DFT results

TlPaO3 in Pm-3m by r2SCAN meta-GGA -> shear modulus 61 GPa, Young's modulus (Y) 161 GPa
Hf<sub>3</sub>GeO<sub>8</sub> in #121 by HSE06 hybrid DFT -> ΔH<sub>f</sub> -3.15 eV/atom
SnGe2O6 in C2/c by a photovoltaic cell's simulation (drift-diffusion, with HSE06's gap and AMSET on r2SCAN's bands) -> laser power converter efficiency at a wavelength of 405 nm 0.00 %
MnNbB<sub>3</sub> in #63 by r2SCAN meta-GGA -> ΔH<sub>f</sub> -0.65 eV/atom
ZrNi4Sn in F-43m by r2SCAN meta-GGA -> crystal density 9.11 g cm⁻³, energy relative to the most stable decomposition products 29 meV/atom, cohesive energy per atom 4.95 eV/atom, DOS at the Fermi level 0.83 per eV per atom
SnMn<sub>2</sub>CaO<sub>6</sub> in #146 by r2SCAN+U -> max. atomic moment 4.07 μB, magnetisation μ<sub>0M</sub> 0.80 T, energy by which FM order is favored over the best competing order 31 meV per magnetic atom
CuMn<sub>2</sub>P<sub>2</sub>O<sub>8</sub> in #2 by derived from the RPA on the spins' coupling (on r2SCAN+U's orbitals) -> absolute total-energy difference between ferromagnetic order and the most favorable alternative spin ordering in the random-phase approximation 11 meV per magnetic atom
MgBe2Se3 in Fdd2 by r2SCAN meta-GGA -> crystal density 3.88 g cm⁻³, energy relative to the most stable decomposition products 53 meV/atom, cohesive energy per atom 3.88 eV/atom